Relaxed structures from a DFT study of C on As's site at the B core of the 90° Shockley partial in BAs (F-43m)

They can include metastable forms and reference structures, such as a clean host or a free molecule. Learned potentials proposed many of the starting structures, and made any amorphous part.

The defect in the dipole's cell (As287B288C, charge -1), relaxed in r2SCAN:
576
Lattice="16.5858 -16.6472 0.0114 18.557 16.6472 -0.0169 0 0 13.5337" pbc="T T T"
As 17.334 -14.205 0.019
B 19.248 -13.499 0.02
As 13.289 -11.436 0.015
As 19.159 -11.428 0.014
B 15.243 -10.736 0.016
B 21.078 -10.712 0.012
As 9.281 -8.665 0.018
As 15.206 -8.654 0.013
As 21.046 -8.657 0.009
B 17.166 -7.967 0.012
B 11.252 -7.941 0.008
As 17.182 -5.891 0.013
As 22.989 -5.922 0.005
B 24.934 -5.262 0.021
B 7.257 -5.161 0.009
B 13.267 -5.17 0.009
B 19.146 -5.205 0.01
As 24.964 -3.21 0.031
As 7.193 -3.071 0.007
As 13.354 -3.088 0.006
As 19.224 -3.131 0.011
B 21.196 -2.451 0.002
B 3.208 -2.432 0.016
B 15.359 -2.417 0.01
As 15.548 -0.343 0.039
B 17.541 0.348 0.013
B 0.989 0.353 0.024
As 17.781 2.42 0.014
As 29.999 2.381 0.014
As 6.495 2.472 0.005
B 25.822 3.019 0.035
B 19.774 3.116 0.009
B 31.941 3.133 0.008
B 13.975 3.16 0.021
As 25.848 5.139 0.016
As 14.064 5.214 0.016
As 19.883 5.192 0.008
B 16.009 5.895 0.009
B 21.867 5.876 0.009
B 27.84 5.855 0.005
As 10.25 7.97 -0.004
As 16.047 7.958 0.008
As 21.903 7.963 0.006
B 12.188 8.633 0.017
B 17.988 8.656 0.003
B 23.873 8.659 0.009
As 12.182 10.673 0.032
As 17.973 10.729 0
As 23.859 10.756 0.002
B 14.103 11.373 -0.004
B 19.91 11.431 -0.002
As 19.834 13.508 -0.006
B 15.941 14.18 -0.01
B 26.906 -2.582 0.108
As 2.989 -0.341 0.052
B 6.737 0.377 0.072
As 12.03 2.525 0.05
As 27.211 -0.587 0.408
B 11.549 0.545 0.383
B 9.929 0.466 1.31
As 29.491 -0.553 1.544
As 10.328 -2.917 1.598
As 9.316 2.497 1.582
B 7.37 5.957 1.649
As 14.412 -14.211 1.708
B 16.339 -13.5 1.71
As 16.242 -11.428 1.706
As 22.049 -11.41 1.695
B 12.258 -10.774 1.706
B 18.179 -10.733 1.705
As 12.236 -8.659 1.7
As 18.141 -8.662 1.703
As 23.935 -8.659 1.68
B 14.215 -7.964 1.706
B 20.084 -7.967 1.701
B 25.876 -8.007 1.698
B 8.293 -7.943 1.709
As 25.874 -5.978 1.707
As 14.231 -5.87 1.708
As 20.098 -5.902 1.702
As 8.291 -5.81 1.701
B 16.216 -5.194 1.707
B 22.047 -5.222 1.698
B 10.274 -5.063 1.673
As 22.112 -3.155 1.699
As 4.234 -3.103 1.708
As 16.295 -3.114 1.711
B 29.702 -2.58 1.696
B 24.064 -2.492 1.715
B 6.18 -2.37 1.727
B 12.408 -2.356 1.67
B 18.284 -2.429 1.703
As 18.472 -0.355 1.696
As 24.235 -0.408 1.683
B 20.477 0.341 1.67
B 33.234 0.349 1.681
As 14.883 2.43 1.712
As 20.738 2.41 1.692
As 3.649 2.45 1.704
B 28.873 2.988 1.703
B 16.848 3.12 1.706
B 22.776 3.078 1.693
B 5.532 3.179 1.691
B 11.153 3.302 1.703
As 28.829 5.128 1.694
As 16.956 5.192 1.701
As 22.856 5.171 1.697
As 11.195 5.301 1.699
B 24.858 5.841 1.716
B 13.132 5.929 1.703
B 18.919 5.888 1.698
As 13.155 7.965 1.708
As 18.96 7.965 1.696
As 24.878 7.966 1.702
B 15.085 8.653 1.699
B 20.919 8.662 1.695
As 15.071 10.709 1.697
As 20.907 10.745 1.692
B 16.991 11.418 1.691
B 22.858 11.459 1.692
As 16.919 13.486 1.684
B 18.829 14.199 1.686
As 18.621 16.291 1.692
B 27.804 -5.321 1.755
As 27.799 -3.293 1.798
As 6.013 -0.278 1.842
As 12.685 -0.302 1.818
B 3.958 0.372 1.756
B 14.659 0.357 1.75
As 26.737 2.317 1.775
B 26.192 0.286 1.937
C 9.929 -0.222 3.043
B 9.667 -1.863 3.237
As 32.282 -0.382 3.341
B 23.3 0.306 3.346
B 30.238 0.313 3.315
B 8.363 3.279 3.267
As 8.334 5.294 3.325
As 17.339 -14.204 3.401
B 19.249 -13.494 3.402
As 13.284 -11.443 3.395
As 19.158 -11.429 3.396
B 15.241 -10.741 3.396
B 21.079 -10.728 3.39
As 9.28 -8.669 3.396
As 15.206 -8.659 3.395
As 21.043 -8.671 3.39
B 17.166 -7.97 3.394
B 22.974 -7.987 3.379
B 11.25 -7.936 3.385
As 17.183 -5.894 3.395
As 22.974 -5.947 3.388
As 11.257 -5.811 3.367
B 24.915 -5.319 3.393
B 13.257 -5.152 3.401
B 19.145 -5.206 3.393
B 7.309 -5.067 3.391
As 24.928 -3.299 3.398
As 30.641 -3.208 3.407
As 13.311 -3.059 3.412
As 19.223 -3.133 3.392
As 7.312 -2.91 3.384
B 3.195 -2.435 3.396
B 15.339 -2.409 3.408
B 21.186 -2.448 3.388
As 21.346 -0.371 3.374
As 2.977 -0.342 3.407
As 15.539 -0.336 3.448
B 11.497 0.287 3.414
B 17.554 0.35 3.414
B 1 0.356 3.387
As 11.984 2.436 3.37
As 17.788 2.422 3.396
As 23.711 2.366 3.414
As 29.968 2.388 3.375
As 6.501 2.525 3.389
B 13.943 3.118 3.392
B 19.783 3.115 3.387
B 31.929 3.122 3.375
As 25.843 5.134 3.433
As 14.048 5.192 3.391
As 19.889 5.194 3.387
B 27.839 5.848 3.394
B 16 5.882 3.39
B 21.875 5.881 3.387
B 10.251 5.969 3.383
As 16.041 7.949 3.388
As 10.252 7.991 3.391
As 21.913 7.976 3.384
B 12.194 8.637 3.403
B 17.983 8.652 3.387
B 23.889 8.685 3.387
As 12.189 10.669 3.422
As 17.97 10.725 3.383
As 23.89 10.802 3.38
B 14.101 11.384 3.396
B 19.905 11.427 3.382
As 19.828 13.502 3.377
B 15.939 14.182 3.375
B 26.826 -2.594 3.506
B 25.812 3.013 3.476
B 7.016 0.505 3.595
As 26.514 -0.591 3.809
B 8.765 0.394 4.08
As 24.222 -0.564 4.931
As 9.227 2.464 4.902
B 10.269 -5.067 5.036
As 10.308 -2.914 5.008
B 33.224 0.348 5.045
B 7.377 5.951 5.034
As 14.397 -14.214 5.087
B 16.332 -13.506 5.091
As 16.237 -11.432 5.09
As 22.049 -11.404 5.085
B 12.282 -10.74 5.086
B 18.176 -10.738 5.088
As 18.137 -8.667 5.087
As 23.939 -8.657 5.069
As 12.252 -8.642 5.076
B 14.224 -7.956 5.085
B 20.079 -7.977 5.083
B 25.874 -7.989 5.091
B 8.291 -7.946 5.085
As 25.874 -5.959 5.099
As 14.239 -5.869 5.085
As 20.089 -5.916 5.084
As 8.292 -5.815 5.072
B 27.808 -5.306 5.125
B 16.221 -5.194 5.087
B 22.033 -5.245 5.079
As 22.081 -3.195 5.08
As 4.225 -3.115 5.082
As 16.304 -3.117 5.089
B 24.021 -2.578 5.075
B 29.661 -2.505 5.087
B 6.157 -2.369 5.064
B 18.292 -2.428 5.085
B 12.348 -2.339 5.139
As 18.485 -0.353 5.094
As 29.48 -0.41 5.054
As 5.859 -0.285 5.122
B 20.467 0.346 5.074
B 3.886 0.372 5.095
B 14.528 0.373 5.131
As 14.866 2.435 5.09
As 20.725 2.418 5.084
As 3.65 2.457 5.08
B 16.845 3.118 5.083
B 22.745 3.1 5.084
B 28.954 3.092 5.094
B 5.538 3.194 5.078
B 11.131 3.182 5.057
As 11.18 5.233 5.065
As 16.955 5.192 5.082
As 22.846 5.185 5.083
As 28.879 5.182 5.081
B 13.119 5.9 5.083
B 18.92 5.886 5.079
B 24.845 5.865 5.099
As 13.147 7.948 5.09
As 18.961 7.962 5.078
As 24.873 7.976 5.082
B 15.083 8.638 5.08
B 20.92 8.658 5.077
As 15.074 10.693 5.078
As 20.906 10.741 5.072
B 16.991 11.417 5.074
B 22.856 11.45 5.071
As 16.924 13.49 5.069
B 18.837 14.2 5.069
As 18.636 16.293 5.056
As 27.798 -3.274 5.16
As 12.417 -0.256 5.221
As 26.986 2.352 5.164
B 27.529 0.309 5.324
As 8.735 -0.278 6.332
B 8.367 3.226 6.639
As 11.265 -5.822 6.736
B 9.153 -2.32 6.665
As 21.423 -0.38 6.731
As 32.358 -0.374 6.746
B 23.477 0.306 6.702
B 30.414 0.308 6.715
As 23.749 2.375 6.746
As 8.333 5.261 6.71
As 17.338 -14.205 6.784
B 19.252 -13.5 6.783
As 13.288 -11.435 6.781
As 19.161 -11.429 6.78
B 15.243 -10.736 6.783
B 21.08 -10.715 6.774
As 9.281 -8.664 6.778
As 15.206 -8.654 6.78
As 21.047 -8.659 6.774
B 17.165 -7.967 6.78
B 22.982 -7.968 6.762
B 11.253 -7.941 6.76
As 17.181 -5.89 6.781
As 22.989 -5.921 6.773
B 24.934 -5.262 6.789
B 7.261 -5.159 6.77
B 13.266 -5.167 6.775
B 19.146 -5.205 6.777
As 24.964 -3.21 6.798
As 30.642 -3.224 6.762
As 7.203 -3.07 6.753
As 13.349 -3.082 6.782
As 19.224 -3.13 6.779
B 21.196 -2.451 6.77
B 3.218 -2.429 6.784
B 15.356 -2.414 6.78
As 3.02 -0.338 6.812
As 15.544 -0.339 6.782
B 17.539 0.35 6.769
B 1.005 0.355 6.788
B 6.797 0.386 6.795
As 17.781 2.421 6.776
As 29.999 2.381 6.781
As 6.509 2.474 6.759
As 12.058 2.548 6.792
B 25.822 3.019 6.801
B 19.774 3.117 6.774
B 31.941 3.133 6.774
B 13.994 3.174 6.78
As 25.847 5.14 6.781
As 14.073 5.224 6.778
As 19.884 5.193 6.774
B 10.253 5.941 6.753
B 16.015 5.901 6.775
B 21.868 5.877 6.775
B 27.84 5.856 6.768
As 10.252 7.971 6.763
As 16.05 7.962 6.774
As 21.904 7.964 6.771
B 12.19 8.635 6.783
B 17.991 8.66 6.77
B 23.874 8.661 6.774
As 12.182 10.674 6.799
As 17.976 10.732 6.767
As 23.863 10.758 6.764
B 14.103 11.373 6.763
B 19.914 11.434 6.765
As 19.84 13.512 6.765
B 15.942 14.18 6.758
B 26.906 -2.582 6.875
B 11.602 0.562 7.074
As 27.21 -0.587 7.175
B 9.954 0.551 7.755
As 29.49 -0.553 8.311
As 9.328 2.525 8.291
As 23.937 -8.661 8.445
B 10.283 -5.115 8.416
As 10.306 -3.004 8.357
B 20.473 0.341 8.435
B 33.238 0.35 8.445
B 5.534 3.181 8.448
B 7.374 5.953 8.406
As 14.413 -14.21 8.474
B 16.341 -13.501 8.476
As 16.243 -11.428 8.472
As 22.051 -11.409 8.457
B 12.257 -10.772 8.47
B 18.18 -10.734 8.471
As 12.235 -8.657 8.462
As 18.142 -8.662 8.469
B 8.291 -7.955 8.473
B 14.214 -7.965 8.472
B 20.085 -7.968 8.467
B 25.877 -8.008 8.465
As 25.874 -5.979 8.474
As 14.229 -5.871 8.473
As 20.098 -5.903 8.468
As 8.292 -5.831 8.458
B 27.804 -5.321 8.522
B 16.214 -5.193 8.473
B 22.047 -5.223 8.466
As 22.112 -3.155 8.467
As 4.253 -3.1 8.476
As 16.295 -3.112 8.478
B 29.701 -2.58 8.462
B 24.064 -2.492 8.482
B 6.214 -2.366 8.483
B 12.39 -2.355 8.454
B 18.284 -2.428 8.47
As 18.466 -0.354 8.459
As 24.234 -0.408 8.45
As 12.724 -0.286 8.545
B 3.992 0.372 8.52
B 14.687 0.361 8.498
As 26.737 2.317 8.541
As 3.654 2.449 8.467
As 14.892 2.437 8.474
As 20.735 2.41 8.458
B 28.873 2.989 8.469
B 16.855 3.123 8.472
B 22.774 3.077 8.459
B 11.176 3.297 8.456
As 28.828 5.128 8.459
As 16.96 5.195 8.467
As 22.855 5.169 8.463
As 11.203 5.301 8.463
B 24.857 5.838 8.482
B 13.139 5.931 8.468
B 18.922 5.89 8.465
As 13.157 7.967 8.474
As 18.963 7.967 8.463
As 24.877 7.96 8.467
B 15.087 8.655 8.466
B 20.922 8.664 8.461
As 15.072 10.71 8.464
As 20.911 10.748 8.458
B 16.993 11.419 8.458
B 22.867 11.459 8.458
As 16.921 13.487 8.451
B 18.832 14.2 8.453
As 18.629 16.292 8.454
As 27.799 -3.293 8.565
As 6.076 -0.267 8.604
B 26.191 0.286 8.703
As 9.843 -0.242 9.807
B 8.357 3.268 10.02
B 22.976 -7.992 10.146
As 11.257 -5.827 10.137
B 9.408 -2.299 10.061
As 21.342 -0.371 10.14
As 32.283 -0.382 10.105
B 23.297 0.305 10.113
B 30.239 0.314 10.081
B 1.006 0.356 10.149
As 29.968 2.389 10.141
As 12.02 2.472 10.147
B 31.929 3.124 10.142
As 8.335 5.288 10.083
B 10.253 5.961 10.149
As 17.972 10.726 10.15
As 23.887 10.787 10.147
B 19.908 11.428 10.148
As 19.833 13.503 10.142
B 15.938 14.181 10.14
As 17.341 -14.205 10.166
B 19.252 -13.496 10.168
As 13.283 -11.44 10.162
As 19.16 -11.43 10.162
B 15.241 -10.741 10.162
B 21.081 -10.729 10.156
As 9.279 -8.675 10.164
As 15.205 -8.659 10.162
As 21.044 -8.673 10.157
B 17.165 -7.97 10.161
B 11.25 -7.945 10.153
As 22.975 -5.95 10.155
As 17.182 -5.894 10.161
B 24.915 -5.319 10.159
B 13.254 -5.158 10.167
B 19.144 -5.206 10.159
B 7.31 -5.107 10.161
As 24.928 -3.3 10.165
As 30.641 -3.208 10.173
As 13.308 -3.062 10.178
As 19.223 -3.133 10.158
As 7.301 -2.973 10.154
B 3.204 -2.435 10.16
B 15.339 -2.409 10.175
B 21.186 -2.447 10.154
As 2.988 -0.342 10.168
As 15.541 -0.336 10.216
B 17.553 0.35 10.182
B 11.786 0.385 10.223
As 17.788 2.422 10.164
As 23.71 2.365 10.181
As 6.479 2.545 10.162
B 25.811 3.011 10.243
B 13.968 3.136 10.164
B 19.782 3.114 10.155
As 25.842 5.132 10.2
As 14.059 5.203 10.16
As 19.889 5.194 10.155
B 27.839 5.845 10.161
B 16.007 5.887 10.158
B 21.875 5.879 10.154
As 10.252 7.986 10.158
As 16.044 7.952 10.156
As 21.912 7.972 10.151
B 12.194 8.634 10.17
B 17.986 8.654 10.154
B 23.889 8.676 10.155
As 12.188 10.667 10.189
B 14.101 11.383 10.163
B 26.825 -2.594 10.273
B 6.951 0.555 10.471
As 26.513 -0.591 10.576
B 8.593 0.556 11.213
As 24.221 -0.564 11.697
As 9.192 2.514 11.705
As 23.941 -8.665 11.837
As 12.25 -8.641 11.849
B 20.079 -7.978 11.849
B 22.033 -5.246 11.845
B 10.273 -5.115 11.836
As 22.081 -3.195 11.846
As 4.227 -3.122 11.848
As 10.287 -2.999 11.814
B 24.021 -2.578 11.842
B 6.165 -2.375 11.846
As 29.481 -0.41 11.82
B 20.465 0.346 11.842
B 33.224 0.348 11.808
B 11.127 3.163 11.839
As 11.175 5.225 11.838
As 28.879 5.182 11.849
B 7.379 5.938 11.806
B 18.92 5.884 11.848
As 18.961 7.961 11.845
B 15.081 8.635 11.847
B 20.919 8.655 11.844
As 15.072 10.691 11.845
As 20.905 10.738 11.839
B 16.99 11.416 11.84
B 22.856 11.443 11.839
As 16.923 13.489 11.834
B 18.836 14.199 11.833
As 18.635 16.292 11.818
As 14.397 -14.214 11.853
B 16.333 -13.507 11.857
As 16.237 -11.432 11.856
As 22.044 -11.399 11.858
B 12.281 -10.74 11.856
B 18.176 -10.738 11.855
As 18.137 -8.667 11.853
B 8.288 -7.96 11.857
B 14.223 -7.957 11.852
B 25.874 -7.991 11.857
As 25.873 -5.96 11.865
As 14.238 -5.872 11.852
As 20.089 -5.916 11.851
As 8.289 -5.838 11.852
B 27.808 -5.307 11.891
B 16.221 -5.194 11.853
As 27.797 -3.275 11.926
As 16.307 -3.117 11.855
B 29.66 -2.505 11.853
B 12.336 -2.351 11.891
B 18.293 -2.428 11.851
As 18.482 -0.353 11.865
As 5.811 -0.297 11.931
B 3.855 0.366 11.877
B 14.556 0.366 11.926
As 14.868 2.433 11.869
As 20.724 2.417 11.852
As 26.986 2.351 11.931
As 3.645 2.455 11.851
B 16.845 3.117 11.856
B 22.744 3.099 11.852
B 28.954 3.092 11.861
B 5.529 3.205 11.857
As 16.955 5.192 11.852
As 22.844 5.182 11.851
B 13.117 5.894 11.853
B 24.843 5.861 11.867
As 13.145 7.944 11.858
As 24.871 7.969 11.852
As 12.466 -0.265 12.038
B 27.529 0.309 12.09
As 8.698 -0.261 13.278
B 9.14 -2.316 13.444
B 22.982 -7.97 13.529
As 11.264 -5.823 13.531
As 30.642 -3.225 13.528
As 21.423 -0.38 13.498
As 32.359 -0.374 13.512
B 23.477 0.306 13.469
B 30.415 0.308 13.481
As 23.75 2.375 13.513
B 8.359 3.219 13.455
As 8.329 5.256 13.496
B 10.248 5.94 13.524
